Computed values

## Ga5N2PAs2 [Cm]
LDA results
remark: doubtful: it includes the strain energy of another functional's geometry
E_f: -0.3 eV atom⁻¹

## AlPS4 [P222]
PET-OMAD-S+D3(BJ) (machine-learned potential) results
remark: doubtful: it relaxed to a cell whose proportions differ from the given one's by over 8%
E_f: -0.6 eV atom⁻¹

## Ca3AgAl3Sn2 intermetallic [P-62m]
TM results
remark: doubtful: it includes the strain energy of another functional's geometry
E_f: -0.4 eV atom⁻¹

## CGeW2 [R3m]
r2SCAN results
E_f: 0.2 eV atom⁻¹

## zirconium phosphide Zr3P4 [I-43d]
r2SCAN results
E_f: -1.2 eV atom⁻¹

## W5Ru3 intermetallic [Cmmm]
optB88-vdW results
E_f: 0.1 eV atom⁻¹

## Al3As2P [P3m1]
PBEsol results
E_f: -0.5 eV atom⁻¹

## Zn2Sn2SbP3 [C2]
PET-OMAD-S (machine-learned potential) results
E_f: -0.1 eV atom⁻¹

## CO2 [Pna21]
r2SCAN results
E_f: -1.0 eV atom⁻¹

## PSbSiZn [I212121]
LDA results
E_f: -0.1 eV atom⁻¹

## Ta2CrRu intermetallic [P4/mmm]
SevenNet-0 (machine-learned potential) results
E_f: -0.3 eV atom⁻¹

## Ba4SSe3 [Cmmm]
PBEsol results
E_f: -2.1 eV atom⁻¹

## cadmium zinc oxide CdZn3O4 [P-4m2]
BLYP results
E_f: -1.4 eV atom⁻¹

## LiYS2 [R3m]
r2SCAN results
E_f: -2.1 eV atom⁻¹

## TiAl intermetallic [P4/mmm]
HSE06 results
remark: doubtful: it includes the strain energy of another functional's geometry
E_f: -0.1 eV atom⁻¹
lab value: TiAl (L10 (γ), P4/mmm): formation enthalpy = -75.3 kJ/mol (298 K)

## cobalt palladium nitride Co3PdN [Pm-3m]
LDA results
remark: doubtful: it includes the strain energy of another functional's geometry
E_f: -0.1 eV atom⁻¹

## As4Ga3In2Sb [I-4m2]
r2SCAN results
E_f: -0.3 eV atom⁻¹

## cesium strontium iodide CsSrI3 [Cmcm]
r2SCAN results
E_f: -2.1 eV atom⁻¹

## Mg4Al3GaAs4O4 [P1]
optPBE-vdW results
E_f: -1.6 eV atom⁻¹

## NiRu3Cu8 intermetallic [P-3m1]
LDA results
remark: doubtful: it includes the strain energy of another functional's geometry
E_f: 0.2 eV atom⁻¹

## Al2In3S6Sb [C2/m]
HSE06 results
E_f: -0.6 eV atom⁻¹

## Ba2Ga [I4/mcm]
PBEsol results
E_f: -0.2 eV atom⁻¹

## ClMgS2Sb [C2/m]
SCAN results
E_f: -1.1 eV atom⁻¹

## Ti3Pt2Ga intermetallic [P4/mmm]
HSE06 results
E_f: -0.8 eV atom⁻¹